Compound; Case; Theory; Result
isolated Ca⁰–Re⁰ atom pair; lowest-energy electronic state found; scalar-relativistic r2SCAN; "HOMO energy at 1.3 Å -4.34 eV; HOMO energy at 1.4 Å -3.75 eV; HOMO energy at 1.5 Å -3.22 eV; HOMO energy at 1.6 Å -2.88 eV; HOMO energy at 1.8 Å -3.53 eV; HOMO energy at 2 Å -3.82 eV"
isolated H⁰–Au⁰ atom pair; lowest-energy electronic state found; scalar-relativistic r2SCAN; "HOMO energy at 0.7 Å -6.89 eV; HOMO energy at 0.8 Å -6.86 eV; HOMO energy at 0.9 Å -6.83 eV; HOMO energy at 1 Å -6.80 eV; HOMO energy at 1.1 Å -6.76 eV; HOMO energy at 1.2 Å -6.73 eV"